Computed values

r2SCAN predicts that GaSb (F-43m) with Zn on 6.25% of the Ga sites (1.1×10²¹ cm⁻³) (periodic array of neutral dopants, at the undoped r2SCAN+rVV10 lattice) (remark: not checked against measurements) has a calculated shift in band-gap energy when only the dopants' lattice strain is included of 0.028 eV.